DFT results

r2SCAN+rVV10 run on V8Sn (space group I4/mmm) finished: computed VBM–CBM gap = 0.00 eV